First-principles data

Formula; Symmetry; System; Method; Remark; Highest zone-center phonon frequency [cm⁻¹]
TiVSi; P4/nmm; -; DFT (PBEsol); without LO-TO splitting; 414
Nb2MnIr2NiAl2; P-4m2; -; PET-OMat-S (machine-learned potential); without LO-TO splitting; 332
K2WCl4I2; I4/mmm; -; DFT-LDA; without LO-TO splitting; 348
TlAs2; P6/mmm; -; MACE-MPA-0 (machine-learned potential); without LO-TO splitting; 83
LiY2RuO6; P21/c; -; MACE-MPA-0 (machine-learned potential); without LO-TO splitting; 636
ordered BiOCl0.5Br0.5; -; 2D sheet; SevenNet-l3i5+D3(BJ) (machine-learned potential); without LO-TO splitting; 530
CoFeBi2O8; Cmmm; -; SevenNet-l3i5 (machine-learned potential); without LO-TO splitting; 609
MnFe3Te4; P-42m; -; SevenNet-0 (machine-learned potential); without LO-TO splitting; 188
C4H6Cl10Si4; P-1; -; HSE06+D3(BJ); without LO-TO splitting; 3103
Au2NiIn; I4/mmm; -; SevenNet-l3i5 (machine-learned potential); without LO-TO splitting; 164
PdAgGa2; P4/mmm; -; HSE03; without LO-TO splitting; 177
Pt2CuAl4; I4/mmm; -; DFT (PBEsol); without LO-TO splitting; 339